Simulation summary

formula & symmetry & system & method & calculated band gap [eV] \\
\hline
Al$_2$In$_3$PSb$_4$ & No. 160 & +2% equibiaxial strain in (0001) & optB86b-vdW & 0.00 \\
In$_4$N$_3$P & No. 156 & - & DFT (PBEsol) & 0.00 \\